Compound & Theory & Result \\
\hline
hexagonal SrIn2P2 (0001)/rhombohedral GeSb2Te4 (0001) junction & r2SCAN+rVV10 with HSE06 band edges & barrier height for holes going from SrIn2P2 to GeSb2Te4 -0.0629 eV; barrier height for electrons going from GeSb2Te4 to SrIn2P2 0.712 eV \\
cubic AlAs (110)/monoclinic Y2Si2O7 (110) junction & r2SCAN+rVV10 with HSE06 band edges & barrier height for holes going from AlAs to Y2Si2O7 3.54 eV; barrier height for electrons going from Y2Si2O7 to AlAs -1.10 eV \\